Simulation summary

According to PET-OMat-S (machine-learned potential), TaAs (P-6m2) has a formation energy of -0.51 eV/atom.
According to MACE-MPA-0 (machine-learned potential), Sn2GeSe3 (P-3m1) has a formation energy of -0.36 eV/atom.
At the DFT (PBEsol) level, GeBiSbS4 (I-4m2) shows a formation energy of -0.24 eV/atom.
At the r2SCAN+D4 level, NaAgH2O2 (Pm) (remark: doubtful: it includes the strain energy of another functional's geometry) shows a formation energy of -0.97 eV/atom.